| compound | symmetry | method | interband ε2 (3 eV) | interband ε2 (5 eV) |
|---|---|---|---|---|
| YCo2Ga | R-3m | r²SCAN | 8.1 | 6.8 |